1. Li2O2 [R3m]: r2SCAN shifted to the HSE06 gap photon energy hν at the 1 per micron onset of direct absorption 4.20 eV, calculated absorption onset relative to the band gap 0.03 eV, photon energy hν at the 10 per micron onset of direct absorption 6.34 eV, α_direct at λ = 589 nm 0.00 per μm, ideal PCE at 0.5 μm absorber thickness (direct transitions only) 0.0 %
2. Tc2NiO8 [P-3m1]: r2SCAN+U+rVV10 shifted to the HSE06 gap photon energy hν at the 1 per micron onset of direct absorption 4.24 eV, calculated absorption onset relative to the band gap 0.06 eV, photon energy hν at the 10 per micron onset of direct absorption 4.38 eV, α_direct at λ = 589 nm 0.00 per μm, ideal PCE at 0.5 μm absorber thickness (direct transitions only) 0.0 %
3. C18H16O2 [P21/c]: r2SCAN+rVV10 shifted to the HSE06 gap photon energy hν at the 1 per micron onset of direct absorption 3.82 eV, calculated absorption onset relative to the band gap 0.26 eV, photon energy hν at the 10 per micron onset of direct absorption 5.14 eV, α_direct at λ = 589 nm 0.00 per μm, ideal PCE at 0.5 μm absorber thickness (direct transitions only) 0.3 %
4. C12H12Cl2N4O4Pd [Cc]: r2SCAN+rVV10 shifted to the HSE06 gap photon energy hν at the 1 per micron onset of direct absorption 3.26 eV, calculated absorption onset relative to the band gap 0.09 eV, photon energy hν at the 10 per micron onset of direct absorption 3.61 eV, α_direct at λ = 589 nm 0.00 per μm, ideal PCE at 0.5 μm absorber thickness (direct transitions only) 2.5 %
5. C-type InP3O9: r2SCAN shifted to the HSE06 gap photon energy hν at the 1 per micron onset of direct absorption 7.12 eV, calculated absorption onset relative to the band gap 0.47 eV, photon energy hν at the 10 per micron onset of direct absorption 7.97 eV, α_direct at λ = 589 nm 0.00 per μm, ideal PCE at 0.5 μm absorber thickness (direct transitions only) 0.0 %
6. Zr3Bi4Ba8O24 [I4/mmm]: r2SCAN shifted to the HSE06 gap photon energy hν at the 1 per micron onset of direct absorption 3.98 eV, calculated absorption onset relative to the band gap 0.77 eV, photon energy hν at the 10 per micron onset of direct absorption 4.39 eV, α_direct at λ = 589 nm 0.00 per μm, ideal PCE at 0.5 μm absorber thickness (direct transitions only) 0.2 %
7. RhNaK2Cl6 [P-3m1]: r2SCAN+rVV10 shifted to the HSE06 gap photon energy hν at the 1 per micron onset of direct absorption 3.69 eV, calculated absorption onset relative to the band gap 0.27 eV, photon energy hν at the 10 per micron onset of direct absorption 4.89 eV, α_direct at λ = 589 nm 0.00 per μm, ideal PCE at 0.5 μm absorber thickness (direct transitions only) 0.7 %
8. PbBaF4 [P4/mmm]: r2SCAN shifted to the HSE06 gap+SOC photon energy hν at the 1 per micron onset of direct absorption 6.08 eV, calculated absorption onset relative to the band gap 1.08 eV, photon energy hν at the 10 per micron onset of direct absorption 6.23 eV, α_direct at λ = 589 nm 0.00 per μm, ideal PCE at 0.5 μm absorber thickness (direct transitions only) 0.0 %
9. C8H6F8N4O8 [P21/c]: r2SCAN+rVV10 shifted to the HSE06 gap photon energy hν at the 1 per micron onset of direct absorption 6.13 eV, calculated absorption onset relative to the band gap 0.40 eV, photon energy hν at the 10 per micron onset of direct absorption 6.19 eV, α_direct at λ = 589 nm 0.00 per μm, ideal PCE at 0.5 μm absorber thickness (direct transitions only) 0.0 %
10. ThCs2BrCl5 [I4mm]: r2SCAN+rVV10 shifted to the HSE06 gap photon energy hν at the 1 per micron onset of direct absorption 6.12 eV, calculated absorption onset relative to the band gap 0.24 eV, photon energy hν at the 10 per micron onset of direct absorption 6.21 eV, α_direct at λ = 589 nm 0.00 per μm, ideal PCE at 0.5 μm absorber thickness (direct transitions only) 0.0 %
11. Na4Ce3NdS8 [R-3m]: r2SCAN shifted to the HSE06 gap (remark: 4f levels left out) photon energy hν at the 1 per micron onset of direct absorption 2.98 eV, calculated absorption onset relative to the band gap 0.09 eV, photon energy hν at the 10 per micron onset of direct absorption 5.35 eV, α_direct at λ = 589 nm 0.00 per μm, ideal PCE at 0.5 μm absorber thickness (direct transitions only) 4.4 %
12. LaSrO2At [P21/m]: r2SCAN shifted to the HSE06 gap+SOC photon energy hν at the 1 per micron onset of direct absorption 3.51 eV, calculated absorption onset relative to the band gap 0.08 eV, photon energy hν at the 10 per micron onset of direct absorption 4.70 eV, α_direct at λ = 589 nm 0.00 per μm, ideal PCE at 0.5 μm absorber thickness (direct transitions only) 1.2 %
13. FrCuCl2 [Cmcm]: r2SCAN+rVV10 shifted to the HSE06 gap photon energy hν at the 1 per micron onset of direct absorption 3.74 eV, calculated absorption onset relative to the band gap 0.14 eV, photon energy hν at the 10 per micron onset of direct absorption 5.20 eV, α_direct at λ = 589 nm 0.00 per μm, ideal PCE at 0.5 μm absorber thickness (direct transitions only) 0.5 %
14. C2H6N3O4PS [Cc]: r2SCAN+rVV10 shifted to the HSE06 gap photon energy hν at the 1 per micron onset of direct absorption 4.94 eV, calculated absorption onset relative to the band gap 0.02 eV, photon energy hν at the 10 per micron onset of direct absorption 4.97 eV, α_direct at λ = 589 nm 0.00 per μm, ideal PCE at 0.5 μm absorber thickness (direct transitions only) 0.0 %
15. Cu2RbBrCl2 [P21/m]: r2SCAN+rVV10 shifted to the HSE06 gap photon energy hν at the 1 per micron onset of direct absorption 3.64 eV, calculated absorption onset relative to the band gap 0.38 eV, photon energy hν at the 10 per micron onset of direct absorption 4.83 eV, α_direct at λ = 589 nm 0.00 per μm, ideal PCE at 0.5 μm absorber thickness (direct transitions only) 1.2 %
16. KCrUO9N [P21/c]: r2SCAN shifted to the HSE06 gap photon energy hν at the 1 per micron onset of direct absorption 4.00 eV, calculated absorption onset relative to the band gap 0.07 eV, photon energy hν at the 10 per micron onset of direct absorption 4.08 eV, α_direct at λ = 589 nm 0.00 per μm, ideal PCE at 0.5 μm absorber thickness (direct transitions only) 0.0 %
17. CaNb2O6 [Pbcn]: r2SCAN shifted to the HSE06 gap photon energy hν at the 1 per micron onset of direct absorption 5.45 eV, calculated absorption onset relative to the band gap 0.11 eV, photon energy hν at the 10 per micron onset of direct absorption 5.50 eV, α_direct at λ = 589 nm 0.00 per μm, ideal PCE at 0.5 μm absorber thickness (direct transitions only) 0.0 %
18. Na2FeSnF6 [P1]: r2SCAN+U shifted to the HSE06 gap photon energy hν at the 1 per micron onset of direct absorption 3.98 eV, calculated absorption onset relative to the band gap 0.55 eV, photon energy hν at the 10 per micron onset of direct absorption 4.69 eV, α_direct at λ = 589 nm 0.00 per μm, ideal PCE at 0.5 μm absorber thickness (direct transitions only) 0.2 %
19. C11H18N2O2 [P-1]: r2SCAN+rVV10 shifted to the HSE06 gap photon energy hν at the 1 per micron onset of direct absorption 5.95 eV, calculated absorption onset relative to the band gap 0.05 eV, photon energy hν at the 10 per micron onset of direct absorption 6.04 eV, α_direct at λ = 589 nm 0.00 per μm, ideal PCE at 0.5 μm absorber thickness (direct transitions only) 0.0 %
20. UScAcO6 [P-31c]: r2SCAN shifted to the HSE06 gap photon energy hν at the 1 per micron onset of direct absorption 4.21 eV, calculated absorption onset relative to the band gap 0.24 eV, photon energy hν at the 10 per micron onset of direct absorption 4.90 eV, α_direct at λ = 589 nm 0.00 per μm, ideal PCE at 0.5 μm absorber thickness (direct transitions only) 0.0 %
21. C17H12O5 [P21]: r2SCAN+rVV10 shifted to the HSE06 gap photon energy hν at the 1 per micron onset of direct absorption 3.25 eV, calculated absorption onset relative to the band gap 0.01 eV, photon energy hν at the 10 per micron onset of direct absorption 3.25 eV, α_direct at λ = 589 nm 0.00 per μm, ideal PCE at 0.5 μm absorber thickness (direct transitions only) 2.4 %
22. GaInMnF6 [P312]: r2SCAN+U shifted to the HSE06 gap photon energy hν at the 1 per micron onset of direct absorption 4.74 eV, calculated absorption onset relative to the band gap 0.41 eV, photon energy hν at the 10 per micron onset of direct absorption 4.98 eV, α_direct at λ = 589 nm 0.00 per μm, ideal PCE at 0.5 μm absorber thickness (direct transitions only) 0.0 %
23. Mo2Cs2O7 [C2/m]: r2SCAN+rVV10 shifted to the HSE06 gap photon energy hν at the 1 per micron onset of direct absorption 5.28 eV, calculated absorption onset relative to the band gap 0.13 eV, photon energy hν at the 10 per micron onset of direct absorption 5.38 eV, α_direct at λ = 589 nm 0.00 per μm, ideal PCE at 0.5 μm absorber thickness (direct transitions only) 0.0 %
24. EuRb3F6 [R-3m]: r2SCAN shifted to the HSE06 gap photon energy hν at the 1 per micron onset of direct absorption 5.33 eV, calculated absorption onset relative to the band gap 0.04 eV, photon energy hν at the 10 per micron onset of direct absorption 8.40 eV, α_direct at λ = 589 nm 0.00 per μm, ideal PCE at 0.5 μm absorber thickness (direct transitions only) 0.0 %